Calculated properties

DFT-r2SCAN run on BaGaF5 (space group C2/c) finished: conduction-band effective mass = 0.58 m0
DFT-PBEsol run on CsKPdH6 (space group F-43m) finished: conduction-band effective mass = 0.83 m0
DFT (LDA) run on Mo2S3Te (space group C2/m), sheet, 1 layer finished: conduction-band effective mass = 0.57 m0
rev-vdW-DF2 run on In3Ga3Se4Te2 (space group Cm), 2D sheet, 2 layers finished: conduction-band effective mass = 0.13 m0
DFT-r2SCAN run on K2Cd2F2BrCl3 (space group Pm) finished: conduction-band effective mass = 0.50 m0
DFT-HSE06 run on CsTaP2O8 (space group C2/m) finished: conduction-band effective mass = 1.04 m0
r²SCAN+D3(BJ) run on Y6S3Te5Se (space group Cm) (remark: doubtful) finished: conduction-band effective mass = 0.61 m0
DFT-PBEsol run on Ca2AgAu3Si2S8 (space group P2) finished: conduction-band effective mass = 0.30 m0